| Crystal | Symmetry | System | Method | Remark | Result | measured |
|---|---|---|---|---|---|---|
| tetragonal RbKMg2H6 | P4/mmm | Na substitutional on K, 1 in every 4 substituted | HSE06 | - | calculated widest gap near the Fermi level 3.441 eV; calculated gap between filled and empty levels 3.441 eV | - |
| SrCaCr2O8 | I-4m2 | - | PBEsol+U | - | calculated smallest direct gap 2.632 eV | - |
| cubic Ba2TbSbO6(110) surface | Fm-3m | thickness t = 8.9 Å | HSEsol | - | calculated band gap 2.09 eV | - |
| tetragonal MgLa2Cu3Zn4 | P-4m2 | - | r2SCAN+SOC | - | density of states within about 0.4 eV of the Fermi level 0.691 states/eV per atom | - |
| orthorhombic CdHg3ZnSe5 | Imm2 | Cl substitutional on Se (site 4 of 5), 1 in every 15 substituted | r2SCAN+SOC | doubtful: it includes the strain energy of another functional's geometry | substitution energy 0.00 eV | - |
| triclinic BaBi2F12 | P-1 | - | r2SCAN+D4 | - | volume 14.7 Å³/atom | - |
| monoclinic Pd4Cu3Sn2 | C2/m | - | r²SCAN | - | mean distance from Sn to its 12 nearest neighbours 2.781 Å | - |
| Mg2RhAu | P4/mmm | - | mBEEF | - | density of states within about 0.4 eV of the Fermi level 0.266 states/eV per atom | - |
| rhombohedral Sb2Se2Te | R3m | Re substitutional on Sb (next to 6 Se), with 25% rhenium | HSE06 | doubtful | net spin moment of the cell 0.375 μB; largest spin moment on one atom 0.336 μB | - |
| tetragonal Ag3Cu2(101) surface | P4/nmm | thickness t = 8.4 Å | PBEsol | - | density of states within about 0.2 eV of the Fermi level 0.322 states/eV per atom | - |
| monoclinic Pd8As2P(100) surface | C2/m | thickness t = 6.7 Å | r²SCAN | - | mean distance to the nearest neighbour 2.460 Å; distance between the film's outermost nuclei 4.956 Å; shortest distance between two atoms 2.388 Å | - |
| monoclinic AsS2 | C2 | ultrathin sheet, 1-layer | HISS | - | electron effective mass 0.80 m_e | - |
| SrMgZn2Ge2 | P-3m1 | neutral Mg-on-Ge antisite, 24-atom cell, from the pure elements | MACE-MPA-0 (machine-learned potential) | - | formation energy 1.04 eV | - |
| orthorhombic V3Mo | Cmcm | - | r²SCAN | - | density of states within about 0.2 eV of the Fermi level 1.293 states/eV per atom | - |
| tetragonal In2BSb3(100) surface | I-4m2 | thickness t = 8.5 Å | HSEsol | doubtful: it includes the strain energy of another functional's geometry | surface energy 0.45 J/m2 | - |
| AuBi2F12 | P-1 | sheet, 1 layer | rVV10 | - | density of states within about 0.2 eV of the Fermi level 0.316 states/eV per atom | - |
| tetragonal Hf3NbCN2 | I4mm | W substitutional on Hf (4-fold site), 1 in every 15 substituted | r²SCAN | - | substitution energy 1.76 eV | - |
| hexagonal Nb2CN | P-6m2 | - | r²SCAN | - | density of states within about 0.4 eV of the Fermi level 0.477 states/eV per atom | - |
| rhombohedral Te4O9 | R-3 | - | DSH | - | calculated widest gap near the Fermi level 4.196 eV; calculated gap between filled and empty levels 4.196 eV | - |
| monoclinic Fe3PdNi6(100) surface | P21/m | thickness t = 12.6 Å | r²SCAN | - | work function 4.27 eV | - |
| trigonal MgZn5S5Se | P3m1 | neutral S-site vacancy (site 3 of 5), 36-atom simulation cell | MN15 | - | calculated widest gap near the Fermi level 3.967 eV; calculated gap between filled and empty levels 3.967 eV | - |
| orthorhombic Pb4SSe3 | Pmm2 | neutral Cu interstitial, 32-atom supercell, referenced to the pure elements | rVV10 | - | formation energy 1.15 eV | - |
| BaCu2GaS4 | I-42m | neutral C interstitial, 32-atom cell, from the pure elements | optPBE-vdW | doubtful: it includes the strain energy of another functional's geometry | formation energy 3.00 eV | - |
| orthorhombic KHS (potassium sulfhydrate) | Cmcm | (100) face, thickness t = 9.3 Å | PBEsol | - | electron affinity 1.39 eV | - |
| tetragonal HfMn4As2 | P42/mnm | - | MACE-MPA-0 (machine-learned potential) | without LO-TO splitting | highest zone-center phonon 331 cm-1 | - |
| hexagonal Hf3PtAl3Ge2 | P-62m | - | PBEsol | - | bulk modulus 140 GPa | - |
| tetragonal Y2Zn2Al(100) surface | P4/mbm | thickness t = 13.8 Å | HSE12 | - | density of states within about 0.2 eV of the Fermi level 0.596 states/eV per atom | - |
| orthorhombic Y2Sc6Sb7As | Imm2 | - | SevenNet-l3i5 (machine-learned potential) | - | shear modulus (Hill average) 25.62 GPa; Young's modulus (Hill average) 67.54 GPa; highest zone-centre vibration of the computed cell 207.7 cm⁻¹; energy of mixing from YSc3Sb4 and YSc3As4 in the Cmmm structure 10.49 meV/atom; Poisson's ratio (Hill average) 0.318; longitudinal speed of sound in a polycrystal 4.192 km/s | - |
| tetragonal Y5Bi4Te | I4/m | neutral Bi-site vacancy, 30-atom supercell, referenced to the pure elements | MACE-MPA-0 (machine-learned potential) | - | formation energy 2.99 eV | - |
| NbS2 | R-3m | - | r2SCAN+D3(BJ) | - | formation energy -1.23 eV/atom | NbS2 (phase not stated): formation enthalpy -356 kJ/mol (298.15 K) |
| cubic barium metastannate | Pm-3m | Se substitutional on Sn, 1 in every 8 substituted | r2SCAN+D3(BJ) | - | substitution energy 4.49 eV | - |
| tetragonal V5B2C | I4/mcm | - | LDA | - | density of states within about 0.4 eV of the Fermi level 0.518 states/eV per atom | - |